beta-gallium(III) oxide, Rh dopant on a Ga site (Rh_{Ga}), charge +1, spin 1/2, on the Ga site with 6 O at a mean 2.00 Å, about Cs symmetry, nucleus: O with 2 Ga at 1.88 Å and 1 Rh at 1.93 Å, 1.93 Å from the atom with the most spin by HSE06 -> ¹⁷O HFC principal value A_ii (lowest in magnitude) 8.23 MHz, ¹⁷O principal hyperfine coupling constant (middle by magnitude) 8.40 MHz, largest-magnitude principal value of the ¹⁷O hyperfine tensor -71.5 MHz, core-polarization contribution to the ¹⁷O isotropic hyperfine coupling constant 22.1 MHz
monoclinic ZrO2 (P21/c), Mg on Zr's site next to a vacancy of O, charge -1, spin 1/2, on the O site with 3 Zr at a mean 2.09 Å, about C1 symmetry, nucleus: O with 3 Zr at 2.09 to 2.24 Å and 1 Mg at 2.36 Å, 4.46 Å from the atom with the most spin by HSE06 -> ¹⁷O HFC principal value A_ii (lowest in magnitude) -4.74 MHz, ¹⁷O principal hyperfine coupling constant (middle by magnitude) -5.15 MHz, largest-magnitude principal value of the ¹⁷O hyperfine tensor -16.6 MHz, core-polarization contribution to the ¹⁷O isotropic hyperfine coupling constant 2.52 MHz
hexagonal lanthana, Sc dopant on a La site (Sc_{La}), charge +1, spin 1/2, about Cs symmetry, nucleus: O with 1 Sc at 2.01 Å and 3 La at 2.45 to 2.62 Å, 3.01 Å from the atom with the most spin, mean of 2 alike by HSE06 -> ¹⁷O HFC principal value A_ii (lowest in magnitude) 1.71 MHz, ¹⁷O principal hyperfine coupling constant (middle by magnitude) 1.90 MHz, largest-magnitude principal value of the ¹⁷O hyperfine tensor -20.8 MHz, core-polarization contribution to the ¹⁷O isotropic hyperfine coupling constant 6.43 MHz
MgO (magnesia), Hg dopant on a Mg site (Hg_{Mg}), charge -1, spin 1/2, about Oh symmetry, nucleus: O with 6 Mg at 2.10 to 2.11 Å, 3.64 Å from the atom with the most spin, mean of 8 alike by HSE06 -> ¹⁷O HFC principal value A_ii (lowest in magnitude) -6.15 MHz, ¹⁷O principal hyperfine coupling constant (middle by magnitude) -6.15 MHz, largest-magnitude principal value of the ¹⁷O hyperfine tensor -7.03 MHz, core-polarization contribution to the ¹⁷O isotropic hyperfine coupling constant -0.06 MHz
bixbyite In2O3 (Ia-3), N on O's site next to Ti on In's site, charge +3, spin 1/2, on the In site with 6 O at a mean 2.19 Å, about C1 symmetry, nucleus: O with 1 N at 1.34 Å and 1 Ti at 1.98 Å, 1.34 Å from the atom with the most spin by HSE06 -> ¹⁷O HFC principal value A_ii (lowest in magnitude) 16.8 MHz, ¹⁷O principal hyperfine coupling constant (middle by magnitude) 22.5 MHz, largest-magnitude principal value of the ¹⁷O hyperfine tensor -121 MHz, core-polarization contribution to the ¹⁷O isotropic hyperfine coupling constant 39.7 MHz
HfO₂ (hafnia) (Pca2₁), N–Al complex (N_{O}–Al_{Hf}), charge -1, spin 1/2, on the O site with 3 Hf at a mean 2.10 Å, about C1 symmetry, nucleus: O with 3 Hf at 2.04 to 2.14 Å, 2.88 Å from the atom with the most spin by HSE06 (remark: the electron may be partly the host's own) -> ¹⁷O HFC principal value A_ii (lowest in magnitude) -4.51 MHz, ¹⁷O principal hyperfine coupling constant (middle by magnitude) -4.58 MHz, largest-magnitude principal value of the ¹⁷O hyperfine tensor -14.2 MHz, core-polarization contribution to the ¹⁷O isotropic hyperfine coupling constant 2.41 MHz
ZnO (zinc(II) oxide), vacancy–Cu complex (V_{O}–Cu_{Zn}), charge 0, spin 1/2, about Cs symmetry, nucleus: O with 1 Cu at 1.91 Å and 3 Zn at 2.00 Å, 1.91 Å from the atom with the most spin by HSE06 (remark: this charge is never the stable one) -> ¹⁷O HFC principal value A_ii (lowest in magnitude) -23.6 MHz, ¹⁷O principal hyperfine coupling constant (middle by magnitude) -23.8 MHz, largest-magnitude principal value of the ¹⁷O hyperfine tensor -80.8 MHz, core-polarization contribution to the ¹⁷O isotropic hyperfine coupling constant 15.3 MHz
alpha-aluminum oxide, Na dopant on an Al site (Na_{Al}), charge -1, spin 1/2, about C1 symmetry, nucleus: O with 4 Al at 1.87 to 2.04 Å, 2.18 Å from the atom with the most spin by HSE06 -> ¹⁷O HFC principal value A_ii (lowest in magnitude) -5.69 MHz, ¹⁷O principal hyperfine coupling constant (middle by magnitude) -5.96 MHz, largest-magnitude principal value of the ¹⁷O hyperfine tensor -146 MHz, core-polarization contribution to the ¹⁷O isotropic hyperfine coupling constant 38.9 MHz
antiferrodistortive STO, Cr dopant on a Ti site (Cr_{Ti}), charge +1, spin 1/2, about C1 symmetry, nucleus: O with 1 Cr at 1.75 Å, 1 Ti at 2.28 Å and 3 Sr at 2.63 to 2.82 Å, 1.75 Å from the atom with the most spin by HSE06 (remark: some of the distortion may be the host's own) -> ¹⁷O HFC principal value A_ii (lowest in magnitude) -2.57 MHz, ¹⁷O principal hyperfine coupling constant (middle by magnitude) 11.0 MHz, largest-magnitude principal value of the ¹⁷O hyperfine tensor 11.9 MHz, core-polarization contribution to the ¹⁷O isotropic hyperfine coupling constant -12.1 MHz
hafnon (hafnium orthosilicate), Si–Si complex (Si_{Hf}–Si_{Hf}), charge -1, spin 1/2, about C1 symmetry, nucleus: O with 2 Si at 1.64 to 2.07 Å and 1 Hf at 2.18 Å, 2.07 Å from the atom with the most spin by HSE06 (remark: this charge is never the stable one) -> ¹⁷O HFC principal value A_ii (lowest in magnitude) -42.5 MHz, ¹⁷O principal hyperfine coupling constant (middle by magnitude) -42.6 MHz, largest-magnitude principal value of the ¹⁷O hyperfine tensor -74.7 MHz, core-polarization contribution to the ¹⁷O isotropic hyperfine coupling constant 7.94 MHz
rutile TiO2 (P42/mnm), Pt on Ti's site, charge +1, spin 1/2, about C1 symmetry, nucleus: O with 1 Pt at 1.97 Å and 2 Ti at 1.97 to 1.99 Å, 3.87 Å from the atom with the most spin by HSE06 -> ¹⁷O HFC principal value A_ii (lowest in magnitude) 7.21 MHz, ¹⁷O principal hyperfine coupling constant (middle by magnitude) 10.7 MHz, largest-magnitude principal value of the ¹⁷O hyperfine tensor -32.3 MHz, core-polarization contribution to the ¹⁷O isotropic hyperfine coupling constant 10.1 MHz
cassiterite (stannic oxide), Pd dopant on a Sn site (Pd_{Sn}), charge -1, spin 1/2, about C2h symmetry, nucleus: O with 2 Sn at 1.99 to 2.00 Å and 1 Pd at 2.19 Å, 2.19 Å from the atom with the most spin, mean of 2 alike by HSE06 -> ¹⁷O HFC principal value A_ii (lowest in magnitude) -75.7 MHz, ¹⁷O principal hyperfine coupling constant (middle by magnitude) -76.1 MHz, largest-magnitude principal value of the ¹⁷O hyperfine tensor -136 MHz, core-polarization contribution to the ¹⁷O isotropic hyperfine coupling constant 15.6 MHz
InGaZnO₄ (IGZO) (P2/m), Ir dopant on a Ga site (Ir_{Ga}), Ga and Zn ordered in rows, charge 0, spin 1, about Cs symmetry, nucleus: O with 2 Zn at 1.96 Å, 1 Ga at 2.04 Å and 1 Ir at 2.10 Å, 2.1 Å from the atom with the most spin by HSE06 -> ¹⁷O HFC principal value A_ii (lowest in magnitude) -31.5 MHz, ¹⁷O principal hyperfine coupling constant (middle by magnitude) -46.7 MHz, largest-magnitude principal value of the ¹⁷O hyperfine tensor -63.5 MHz, core-polarization contribution to the ¹⁷O isotropic hyperfine coupling constant 12.6 MHz
bixbyite yttria, vacancy–vacancy complex (V_{Y}–V_{O}), charge -2, spin 1/2, on the Y site with 6 O at a mean 2.28 Å, about C1 symmetry, nucleus: O with 4 Y at 2.25 to 2.30 Å, 6.26 Å from the atom with the most spin by HSE06 -> ¹⁷O HFC principal value A_ii (lowest in magnitude) -8.25 MHz, ¹⁷O principal hyperfine coupling constant (middle by magnitude) -8.30 MHz, largest-magnitude principal value of the ¹⁷O hyperfine tensor -13.1 MHz, core-polarization contribution to the ¹⁷O isotropic hyperfine coupling constant 1.13 MHz